Calculations on C₄H₄As₈ (space group P2₁/c) with rVV10 yield a mass per unit volume of 3.646 g cm⁻³, a mean NN distance of 1.651 Å, a unit-cell edge length a of 9.561 Å, a length of lattice vector b of 6.262 Å, a c lattice constant of 12.73 Å and a conventional unit-cell parameter β of 128.9 degrees.
Calculations on CuNCO (space group Pm) with evGW0@r2SCAN yield a strong optical absorption onset E_onset at 10 μm⁻¹ of 2.510 eV, a spectral reflectance at 589 nm of 22.91 %, a n at 589 nm of 2.837, an extinction coefficient k at 589 nm of 0.005, a n at 193 nm of 1.888 and an extinction coefficient k at 193 nm of 1.632.